Simulation summary

DD-PBE0 on HSE06 geometries run on cubic In2O3, Si incorporated on the In sublattice neighboring N incorporated on the O sublattice, charge +3, spin 1/2, on the In site with 6 O at a mean 2.19 Å, about C1 symmetry, nucleus: In with 5 O at 2.09 to 2.31 Å, 3.56 Å from the atom with the most spin (remark: the isotropic part lacks core polarization) finished: ¹¹⁵In isotropic hyperfine constant = -16.5 MHz, anisotropic ¹¹⁵In hyperfine interaction constant b (A∥ = a + 2b) = -0.14 MHz
r2SCAN on HSE06 geometries run on InGaZnO4 [P2/m], Li on Zn's site, Ga and Zn ordered in rows, charge +1, spin 1, about C1 symmetry, nucleus: In with 6 O at 2.15 to 2.26 Å, 3.09 Å from the atom with the most spin (remark: the isotropic part lacks core polarization) finished: ¹¹⁵In isotropic hyperfine constant = -28.1 MHz, anisotropic ¹¹⁵In hyperfine interaction constant b (A∥ = a + 2b) = -0.45 MHz